We ran transition-state theory on RPBE//r²SCAN+rVV10 on the reaction Me* → CH2* + H* (ligand's decomposition on a metal; following CH4 → Me* + H) on adsorbate-free Rh(111) (surface cell area 0.99 nm²) (remark: its electronic state is in doubt; r2SCAN+rVV10's magnetism here may be an artefact; this method's largest rise lies between other states) and found that its log10 kIS→TS (k in s⁻¹, IS = start of the path) at 100 °C is 8.3, its log10 kIS→TS (k in s⁻¹, IS = start of the path) at 200 °C is 9.3, its log10 kIS→TS (k in s⁻¹, IS = start of the path) at 300 °C is 9.9 and its log10 kIS→TS (k in s⁻¹, IS = start of the path) at 400 °C is 10.4.
We ran transition-state theory on ωB97M-V//r²SCAN+rVV10 on the reaction O-Fe(acac)2* + H2O → O-Fe(OH)(acac)* + Hacac (co-reactant's ligand exchange; following O-H* + Fe(acac)3 → O-Fe(acac)2* + Hacac; the grafted Fe is bonded to one O of the surface) on SiO2(101) surface (α-cristobalite) bearing 4.9 OH/nm² as single silanols (surface cell area 1.63 nm²) (remark: r2SCAN+rVV10 missed its lab check on barriers; a higher saddle may lie on the way; a lower path may exist; the products lie above the transition state) and found that its log10 of the rate coefficient in s⁻¹ for crossing the barrier out of the adsorbed state at 300 °C is 4.3 and its log10 of the rate coefficient in s⁻¹ for crossing the barrier out of the adsorbed state at 400 °C is 5.5.
We ran transition-state theory on RPBE//r²SCAN+rVV10 on the reaction O-H* + (O)2MoCl3* → (O)3MoCl2* + HCl (later ligand exchange; following O-H* + MoCl5 → O-MoCl4* + HCl and then O-H* + O-MoCl4* → (O)2MoCl3* + HCl; the grafted Mo is bonded to two O and one OH of the surface) on α-phase Al2O3(0001) surface after hydroxylation, with an areal density of bridging OH of 15.3 nm⁻² (surface cell area 1.37 nm²) (remark: r2SCAN+rVV10 missed its lab check on barriers; a higher saddle may lie on the way) and found that its common logarithm of the reaction rate constant over the barrier (s⁻¹) at T = 100 °C is 5.7, its common logarithm of the reaction rate constant over the barrier (s⁻¹) at T = 200 °C is 7.1, its common logarithm of the reaction rate constant over the barrier (s⁻¹) at T = 300 °C is 8.0 and its common logarithm of the reaction rate constant over the barrier (s⁻¹) at T = 400 °C is 8.7.
When the reaction O-H* + (O)2Zr(C5H5)(NMe2)* → (O)3Zr(C5H5)* + HNMe2 (later ligand exchange; following O-H* + ZrCp(NMe2)3 → O-Zr(C5H5)(NMe2)2* + HNMe2 and then O-H* + O-Zr(C5H5)(NMe2)2* → (O)2Zr(C5H5)(NMe2)* + HNMe2; the grafted Zr is bonded to three O of the surface) on hydroxylated monoclinic HfO2 (001) with a bridging OH density of 7.6 nm⁻² (1.06 nm² surface cell) is calculated with transition-state theory on HSE06-D3(BJ)//r²SCAN+rVV10 (remark: r2SCAN+rVV10 missed its lab check on barriers; a higher saddle may lie on the way; the products lie above the transition state), the decadic logarithm of the unimolecular rate constant in s⁻¹ for barrier crossing at 100 °C is 2.2, the decadic logarithm of the unimolecular rate constant in s⁻¹ for barrier crossing at 200 °C is 4.6, the decadic logarithm of the unimolecular rate constant in s⁻¹ for barrier crossing at 300 °C is 6.2 and the decadic logarithm of the unimolecular rate constant in s⁻¹ for barrier crossing at 400 °C is 7.3.
When the reaction O-H* + Zr(OtBu)4 → O-Zr(OtBu)3* + tBuOH (first ligand exchange) on hydroxylated monoclinic ZrO2 (-111) with a bridging OH density of 4.5 nm⁻² (1.33 nm² surface cell) is calculated with transition-state theory on rev-vdW-DF2//r²SCAN+rVV10 (remark: r2SCAN+rVV10 missed its lab check on barriers; the products lie above the transition state), the common logarithm of the rate coefficient in s⁻¹ for reaction from the adsorbed state at T = 100 °C is 3.1, the common logarithm of the rate coefficient in s⁻¹ for reaction from the adsorbed state at T = 200 °C is 5.1, the common logarithm of the rate coefficient in s⁻¹ for reaction from the adsorbed state at T = 300 °C is 6.4 and the common logarithm of the rate coefficient in s⁻¹ for reaction from the adsorbed state at T = 400 °C is 7.3.
When the ligand transfer F* + ZrCl4 → Cl* + ZrFCl3, which hands Cl to a top La atom (originally bonded to 9 F) on LaF3(0001) surface (surface unit cell of 1.33 nm²) is calculated with transition-state theory on ωB97M-V//r²SCAN+rVV10 (remark: r2SCAN+rVV10 missed its lab check on barriers; a higher saddle may lie on the way; a lower path may exist; the products lie above the transition state), the log10 of the unimolecular rate constant in s⁻¹ at 150 °C, adsorbed state to transition state is 5.4, the log10 of the unimolecular rate constant in s⁻¹ at 250 °C, adsorbed state to transition state is 6.7 and the log10 of the unimolecular rate constant in s⁻¹ at 350 °C, adsorbed state to transition state is 7.6.
When the etch step (*Ge)SiF3 + HF(g) + H2O(g) → *GeH + H2O(g) + SiF4(g) (HF breaking the last Si-Ge back bond, with H2O as the proton's relay) on Ge(111), with one H on each top Ge atom (1.25 nm² cell) is calculated with transition-state theory on HSE06-D3(BJ)//r²SCAN+rVV10 with a ωB97M-V cluster correction (remark: r2SCAN+rVV10 missed its lab check on barriers; other bonds change too), the common logarithm of the rate coefficient in s⁻¹ for crossing the barrier from the adsorbed state at 25 °C is -8.4, the common logarithm of the rate coefficient in s⁻¹ for crossing the barrier from the adsorbed state at 250 °C is -0.2 and the common logarithm of the rate coefficient in s⁻¹ for crossing the barrier from the adsorbed state at 600 °C is 4.2.
We ran transition-state theory on r²SCAN+rVV10 on the ligand transfer F* + Al(C2H5)3 → C2H5* + AlF(C2H5)2, which hands C2H5 to a top Al atom (originally bonded to 6 F) on α-AlF3(01-12) at the hexacoordinated surface site (surface unit cell of 1.92 nm²) (remark: this method missed its lab check on barriers; a higher saddle may lie on the way; a lower path may exist; the products lie above the transition state) and found that its log10 of the unimolecular rate constant in s⁻¹ at 150 °C, adsorbed state to transition state is -2.7, its log10 of the unimolecular rate constant in s⁻¹ at 250 °C, adsorbed state to transition state is 0.3 and its log10 of the unimolecular rate constant in s⁻¹ at 350 °C, adsorbed state to transition state is 2.3.
When the etch step *Ga + *AsH + HF(g) + H2O(g) → *Ga-F + *AsH-H + H2O(g) (HF splitting its H-F bond over Ga and AsH, with H2O as the proton's relay) on GaAs(100)-(2×2), ending in As dimers with one H each (surface unit cell of 1.28 nm²) is calculated with transition-state theory on r²SCAN+rVV10 (remark: not checked against measurements), the log10 of the unimolecular rate constant in s⁻¹ at 25 °C, adsorbed state to transition state is -3.5, the log10 of the unimolecular rate constant in s⁻¹ at 250 °C, adsorbed state to transition state is 2.8 and the log10 of the unimolecular rate constant in s⁻¹ at 600 °C, adsorbed state to transition state is 6.1.
We ran transition-state theory on HSE06-D3(BJ)//r²SCAN+rVV10 on the etch step (*N)2Si(OH)2 + H2O(g) + H2O(g) → (*N)Si(OH)3 + *NH + H2O(g) (H2O breaking the Si-N back bond, with a second H2O as the proton's relay; once the site has reacted with 1 H2O) on β-Si3N4(10-10) slab capped with 4.5 NH2/nm² and 4.5 NH/nm² (1.32 nm² supercell) (remark: r2SCAN+rVV10 missed its lab check on barriers) and found that its common logarithm of the rate coefficient in s⁻¹ for crossing the barrier from the adsorbed state at 25 °C is -33.4, its common logarithm of the rate coefficient in s⁻¹ for crossing the barrier from the adsorbed state at 250 °C is -14.3 and its common logarithm of the rate coefficient in s⁻¹ for crossing the barrier from the adsorbed state at 600 °C is -4.2.
We ran transition-state theory on rev-vdW-DF2//r²SCAN+rVV10 on the reaction SiHMe3 → SiMe3* + H* (dissociative adsorption) on adsorbate-free Al(111) (surface cell area 1.10 nm²) (remark: r2SCAN+rVV10 missed its lab check on barriers) and found that its log10 of the rate coefficient in s⁻¹ for crossing the barrier out of the adsorbed state at 300 °C is 6.3 and its log10 of the rate coefficient in s⁻¹ for crossing the barrier out of the adsorbed state at 400 °C is 7.2.
When the etch step *TaOCl + *Cl → TaOCl2(g) (the Ta is an adatom, and takes Cl from the terrace) on (110) surface of tantalum carrying 3.3 Cl per nm² on the terrace (surface unit cell of 1.23 nm²) is calculated with transition-state theory on rev-vdW-DF2//r²SCAN+rVV10 (remark: not checked against measurements; a higher saddle may lie on the way; the products lie above the transition state), the log10(k [s⁻¹]) of the activated step at 25 °C is -1.2, the log10(k [s⁻¹]) of the activated step at 250 °C is 4.7 and the log10(k [s⁻¹]) of the activated step at 600 °C is 7.9.
We ran transition-state theory on RPBE//r²SCAN+rVV10 on the reaction Ga(C2H5)2* → GaC2H5* + H* + C2H4(g) (β-hydride elimination; the group's β H atom goes to a surface In atom that is bonded to its site) at two bonded surface atoms (In-H and P-Ga(C2H5)2) on otherwise clean InP(110) (1.47 nm² cell) (remark: not checked against measurements; the products lie above the transition state) and found that its log10 kIS→TS (k in s⁻¹, IS = start of the path) at 400 °C is 0.8, its log10 kIS→TS (k in s⁻¹, IS = start of the path) at 550 °C is 3.1 and its log10 kIS→TS (k in s⁻¹, IS = start of the path) at 700 °C is 4.7.
When the reaction O-H* + SiH3(NiPr2) → O-SiH3* + HNiPr2 (first ligand exchange) on Si0.5Ge0.5(100), with OH on each dimer's Si and H on its Ge, on alternate sides of the row (1.22 nm² cell) is calculated with transition-state theory on ωB97M-V//r²SCAN+rVV10 with a CCSD(T) cluster correction (remark: r2SCAN+rVV10 missed its lab check on barriers; one random arrangement of the alloy), the log10 of the rate coefficient in s⁻¹ for crossing the barrier out of the adsorbed state at 100 °C is 5.6, the log10 of the rate coefficient in s⁻¹ for crossing the barrier out of the adsorbed state at 200 °C is 7.0, the log10 of the rate coefficient in s⁻¹ for crossing the barrier out of the adsorbed state at 300 °C is 7.8 and the log10 of the rate coefficient in s⁻¹ for crossing the barrier out of the adsorbed state at 400 °C is 8.5.
We ran transition-state theory on r²SCAN+rVV10 on the reaction Pt(MeCp)Me3 → Pt(MeCp)Me2* + Me* (dissociative adsorption) on adsorbate-free Cu(111) (surface cell area 0.88 nm²) (remark: this method missed its lab check on barriers; a higher saddle may lie on the way; crowded by its periodic images) and found that its log10 of the rate coefficient in s⁻¹ for crossing the barrier out of the adsorbed state at 100 °C is 11.9.
When the reaction Ga(C2H5)3(g) → Ga(C2H5)2* + C2H5* (dissociative adsorption; Ga(C2H5)2 goes to the N atom and C2H5 to the In atom) at two bonded surface atoms (bare In and bare N) on InN(10-10) surface without adsorbates (surface cell area 1.61 nm²) is calculated with transition-state theory on HSE06-D3(BJ)//r²SCAN+rVV10 (remark: r2SCAN+rVV10 missed its lab check on barriers), the log10 of the rate coefficient in s⁻¹ for crossing the barrier out of the adsorbed state at 400 °C is 12.0, the log10 of the rate coefficient in s⁻¹ for crossing the barrier out of the adsorbed state at 550 °C is 12.2 and the log10 of the rate coefficient in s⁻¹ for crossing the barrier out of the adsorbed state at 700 °C is 12.2.
We ran transition-state theory on HSE06-D3(BJ)//r²SCAN+rVV10 with a CCSD(T) cluster correction on the etch step (*Si)3Si(OH) + HBr(g) → (*Si)3SiBr + H2O(g) (HBr replacing OH) on OH-terminated Si(111) (one OH per top-layer Si) (1.15 nm² supercell) (remark: r2SCAN+rVV10 missed its lab check on barriers; a higher saddle may lie on the way; the saddle covers only a later part of the step) and found that its common logarithm of the rate coefficient in s⁻¹ for crossing the barrier from the adsorbed state at 25 °C is 1.4, its common logarithm of the rate coefficient in s⁻¹ for crossing the barrier from the adsorbed state at 250 °C is 6.1 and its common logarithm of the rate coefficient in s⁻¹ for crossing the barrier from the adsorbed state at 600 °C is 8.6.
When the reaction N-TaCl4* + NH2 → N-TaCl3(NH2)* + Cl (ligand's substitution by a radical; following N-H* + TaCl5 → N-TaCl4* + HCl; the grafted Ta is bonded to one N of the surface) on θ-TaN(0001), with a full layer of NH in the places of the next N (surface cell area 0.89 nm²) is calculated with transition-state theory on r²SCAN+rVV10 (remark: not checked against measurements; its electronic state is in doubt; the products lie above the transition state), the log10 of the rate coefficient in s⁻¹ for crossing the barrier out of the adsorbed state at 100 °C is 7.3, the log10 of the rate coefficient in s⁻¹ for crossing the barrier out of the adsorbed state at 200 °C is 8.4, the log10 of the rate coefficient in s⁻¹ for crossing the barrier out of the adsorbed state at 300 °C is 9.1 and the log10 of the rate coefficient in s⁻¹ for crossing the barrier out of the adsorbed state at 400 °C is 9.6.
We ran transition-state theory on rev-vdW-DF2//r²SCAN+rVV10 on the reaction N-Ga(NMe2)2* + NH3 → N-Ga(NH2)(NMe2)* + HNMe2 (co-reactant's ligand exchange; following N-H* + Ga(NMe2)3 → N-Ga(NMe2)2* + HNMe2; the grafted Ga is bonded to one NH and one NH2 of the surface) on (10-10)-oriented GaN functionalized with a single NH2 at every surface Ga site and a single H at every surface N site (0.99 nm² surface cell) (remark: r2SCAN+rVV10 missed its lab check on barriers; a higher saddle may lie on the way; the products lie above the transition state) and found that its common logarithm of the rate coefficient in s⁻¹ for reaction from the adsorbed state at T = 300 °C is 6.5 and its common logarithm of the rate coefficient in s⁻¹ for reaction from the adsorbed state at T = 400 °C is 7.4.
When the etch step (*N)(*O)2Si(NH2) + HCl(g) → (*O)2SiCl(NH2) + *NH (HCl breaking the Si-N back bond) on a-Si2N2O (1.7 NH2 nm⁻², 3.4 OH nm⁻², 3.4 NH nm⁻²) (reacting Si: initial d(Si-O) = 1.63, 1.64 Å, d(Si-N) = 1.71, 1.72 Å, 1.72 Å bond broken, 1.18 nm² supercell) is calculated with transition-state theory on HSE06-D3(BJ)//r²SCAN+rVV10 (remark: r2SCAN+rVV10 missed its lab check on barriers; a proton is already shared or passed in the adsorbed state; its edge-sharing tetrahedra may be unusually reactive; one patch of a glass that a learned potential made; one site of one small amorphous model; the surface is metastable, as it has a lower form), the common logarithm of the rate coefficient in s⁻¹ for crossing the barrier from the adsorbed state at 25 °C is -10.3, the common logarithm of the rate coefficient in s⁻¹ for crossing the barrier from the adsorbed state at 250 °C is -0.3 and the common logarithm of the rate coefficient in s⁻¹ for crossing the barrier from the adsorbed state at 600 °C is 5.1.
When the ligand transfer F* + TiCl4 → Cl* + TiFCl3, which hands Cl to a top Hf atom (originally bonded to 6 F) on HfF4 in the amorphous phase (surface unit cell of 1.39 nm²) is calculated with transition-state theory on r²SCAN+rVV10 (remark: this method missed its lab check on barriers; a higher saddle may lie on the way; a lower path may exist; one site of one small amorphous model; the products lie above the transition state), the log10 of the unimolecular rate constant in s⁻¹ at 150 °C, adsorbed state to transition state is 10.3, the log10 of the unimolecular rate constant in s⁻¹ at 250 °C, adsorbed state to transition state is 10.7 and the log10 of the unimolecular rate constant in s⁻¹ at 350 °C, adsorbed state to transition state is 10.9.
We ran transition-state theory on r²SCAN+rVV10 on the reaction C (second layer) + Si (top layer) → C (top layer) + Si (second layer) (direct exchange between the top two layers; the two bonded atoms swap places directly, with no adatom or vacancy to help) on clean strained Si(001)-(2×1), ε∥ = +1.5% (surface cell area 2.44 nm²) (remark: not checked against measurements; the reference surface relaxed to a lower form) and found that its common logarithm of the reaction rate constant over the barrier (s⁻¹) at T = 400 °C is 1.9, its common logarithm of the reaction rate constant over the barrier (s⁻¹) at T = 600 °C is 4.5, its common logarithm of the reaction rate constant over the barrier (s⁻¹) at T = 800 °C is 6.1 and its common logarithm of the reaction rate constant over the barrier (s⁻¹) at T = 1000 °C is 7.3.
When the etch step *OH + *OH → *O + H2O(g) (H2O forming from OH and a neighbouring OH; once the site has reacted with 2 HCl) on bare rutile GeO2(110) (1.07 nm² cell) is calculated with transition-state theory on HSE06-D3(BJ)//r²SCAN+rVV10 (remark: not checked against measurements; sensitive to the slab's thickness; the initial surface may have a lower form; the products lie above the transition state), the decadic logarithm of the rate coefficient in s⁻¹ for passage over the barrier at 25 °C is -22.7, the decadic logarithm of the rate coefficient in s⁻¹ for passage over the barrier at 250 °C is -7.1 and the decadic logarithm of the rate coefficient in s⁻¹ for passage over the barrier at 600 °C is 1.2.
When the reaction CH3* + H* → CH4(g) (recombinative desorption) at neighbouring atoms of two dimers in one row (Ge-CH3 and Sn-H) on otherwise H-covered Ge(001)-2×1 (2.56 nm² cell) is calculated with transition-state theory on rev-vdW-DF2//r²SCAN+rVV10 (remark: r2SCAN+rVV10 missed its lab check on barriers), the common logarithm of the reaction rate constant over the barrier (s⁻¹) at T = 300 °C is -3.5, the common logarithm of the reaction rate constant over the barrier (s⁻¹) at T = 400 °C is -1.0 and the common logarithm of the reaction rate constant over the barrier (s⁻¹) at T = 500 °C is 0.8.
When the reaction O-H* + WF6 → O-WF5* + HF (first ligand exchange) on TiN(111) with a complete O monolayer in place of the next N and H on 33% of the O sites (surface cell area 0.93 nm²) is calculated with transition-state theory on RPBE//r²SCAN+rVV10 (remark: r2SCAN+rVV10 missed its lab check on barriers), the log10 of the rate coefficient in s⁻¹ for crossing the barrier out of the adsorbed state at 300 °C is 0.5 and the log10 of the rate coefficient in s⁻¹ for crossing the barrier out of the adsorbed state at 400 °C is 2.2.